Computed values

Crystal & Space group & System & Theory & Remark & Result \\
\hline
HfPd9Sn2 & P4/mmm & - & BEEF-vdW & - & density of states within about 0.4 eV of the Fermi level 0.258 states/eV per atom \\
Ta3W3Cr2 & Immm & - & MACE-MPA-0 (machine-learned potential) & - & shear modulus (Hill average) 120.6 GPa; Young's modulus (Hill average) 317.8 GPa; Poisson's ratio (Hill average) 0.318; longitudinal speed of sound in a polycrystal 5.356 km/s; transverse speed of sound in a polycrystal 2.768 km/s; elastic Debye temperature 367.6 K \\
C9H8ClNO3 & P-1 & at 1.5 GPa & evGW0@r2SCAN & - & computed smallest direct gap 5.838 eV \\
MnCd2 & P4/mmm & on the lattice of MnAl2 & DFT (PBEsol) & - & bulk modulus 230 GPa \\
Ru2Ge3 & C2/c & - & PET-OMat-S (machine-learned potential) & - & lowest optical phonon at the zone centre (negative if imaginary) 82.79 cm⁻¹ \\
CoAgAl & P3m1 & - & DFT (PBEsol) & - & bulk modulus 129 GPa \\
Cu2 Ru3 & R-3m & - & SevenNet-l3i5 (machine-learned potential) & without LO-TO splitting & highest zone-center phonon frequency 236 cm⁻¹ \\
Ba1 Ir1 Sn1 & P4/nmm & on the lattice of BaIrGe & AM05 & - & density of states within about 0.2 eV of the Fermi level 0.801 states/eV per atom \\